Simulation summary

| formula | symmetry | system | functional | result |
|---|---|---|---|---|
| Sc₄Te₃Se | Cmmm | [100] axis strained uniaxially by -2.4% | PET-MAD-S 1.6 (machine-learned potential) | energy relative to the unstrained cell 3.160 meV/atom; uniaxial stress, positive in tension -1.746 GPa |
| V₄Co₃MgO₁₂ | Im3̄ | - | PET-OMat-S (machine-learned potential) | volume 10.1 Å³ per atom |